Computed values

We ran HSE06-D3//r2SCAN+rVV10 on F2 adsorbed on silanol-terminated α-quartz SiO2(0001), 9.7 geminal Si–OH nm⁻² (molecularly adsorbed at 0.70 per nm²) (remark: the same calculation in r2SCAN+rVV10 missed its lab check; at best metastable, as a reacted form is lower in r2SCAN+rVV10) and found that its adsorption energy (negative if bound) is -0.03 eV.

When the Rh(acac)3 adsorbate on the (111) face of Rh bearing an adlayer of 15.9 silicon atoms per square nanometer (1.57 nm² cell, acac: acetylacetonate) is calculated with RPBE//rev-vdW-DF2 (remark: the same calculation in rev-vdW-DF2 missed its lab check on clean surfaces), the adsorption energy (negative if bound) is 0.30 eV.